1. amorphous In-Zn oxide (In:Zn = 2:1), O atom (bonded to 2 In and 2 Zn; to 2 In and 1 Zn without the defect; 2.96 Å from the defect) at an O vacancy (charge +2; the missing O was bonded to 1 In and 3 Zn; nearest metals Zn at 2.0 Å, Zn at 2.0 Å, Zn at 2.3 Å, In at 2.7 Å and In at 3.3 Å): LAK on r2SCAN geometries (remark: such values missed their lab check; a learned potential made the glass) nuclear quadrupole coupling constant C_Q of ¹⁷O 2.31 MHz
2. e + HfCl(OH)<sub>2</sub> → OH + HfCl(OH)+ + 2e (dissociative ionization, gas phase): B2GP-PLYP-D3(BJ)//ωB97X-D3(BJ) (remark: not checked against measurements) reaction threshold energy from thermochemistry at 0 K 12.61 eV
3. tetragonal (P42/nmc) Hf0.5Zr0.5O2 with Al on 9.38% of the cation sites and P on 9.38% of the cation sites, stress-free, one quasi-random Hf13Zr13Al3P3O64 cell: PBEsol (remark: not checked against measurements; the tetragonal cell is distorted, and is tetragonal only on average) smallest pseudocubic lattice constant 4.963 angstrom, intermediate pseudocubic lattice constant 5.089 angstrom, longest pseudocubic lattice parameter 5.162 angstrom
4. Cu/Cu(111), single adatom at a B-type step with alternating Cu and Ag edge atoms: transition-state theory on r2SCAN+rVV10 (remark: this method missed its lab check on barriers; the adatom is metastable, as it's lower once it enters or rearranges the surface; the added element's arrangement is assumed; only a scale, as the barrier is under 3 kT) hop frequency per pathway on the terrace at 25 °C 1.6e+11 s⁻¹, hop frequency per pathway on the terrace at 100 °C 2.6e+11 s⁻¹, hop frequency per pathway on the terrace at 250 °C 4.7e+11 s⁻¹, hop frequency per pathway on the terrace at 400 °C 6.4e+11 s⁻¹
5. polar orthorhombic (Pca21) HfO2 with Sr on 3.12% of the cation sites and compensating vacancies on 1.56% of the O sites, (111) film at +1% biaxial strain, one quasi-random Hf31SrO63 cell, uniform polarization reversal with oxygen crossing the cation planes, through Pbcm: r2SCAN+rVV10 (remark: this method missed its lab check; real films switch at far lower fields) intrinsic coercive field from max. dE/dP along the path, forward switching 19.9 MV/cm, intrinsic E<sub>c</sub> from the steepest slope of the path (backward) 18.0 MV/cm
6. hydrolysis of the In–O bond in the In<sub>2</sub>O<sub>3</sub> cluster model In(OH)<sub>2</sub>(H<sub>2</sub>O)-OIn(OH)<sub>2</sub>(H<sub>2</sub>O) by H2O in aqueous solution, hydrolysis in pure water, 3 additional explicit water molecules: ωB97M-V/C-PCM//B3LYP-D4 (remark: this method missed its lab check; the metal has fewer neighbors than in many solids, so may react far more easily than its film; the metal may hold too few waters; ωB97M-V's barriers on metals are below measured ones; forms with a further bridge, which can be much lower, were left out) Δ‡G at 25 °C (greatest increase from the reactants or any preceding local minimum) 46.9 kJ/mol, decadic logarithm of the Eyring–Polanyi rate per bond in s⁻¹ at 25 °C in neat water 4.6
7. gaseous Mo(cod)(CO)3, name: tricarbonyl(1,5-cyclooctadiene)molybdenum: ωB97X-D3(BJ) center-to-ligand d<sub>min</sub>(Mo–C) 1.929 angstrom, longest centre–ligand distance r<sub>max</sub>(Mo–C) 2.435 angstrom, min ∠C-Mo-C 86 °, largest ∠C–Mo–C 91 °, smallest C-Mo-cod angle 96 degrees, largest C-Mo-cod angle 135 degrees
8. wurtzite GaN (space group P63mc), As on Ga's site, net spin 0 μB at charge +2 and 1 μB at charge +1: DD-r2SCAN (remark: one charge is never the lowest (negative U)) ΔQ (+2/+1) 2.21 amu^½ Å, max. atomic displacement, +2/+1 0.39 angstrom